Calculated properties

HfZrSnS₆ [R-3] by r2SCAN+D3(BJ) → effective mass of electrons 0.57 mₑ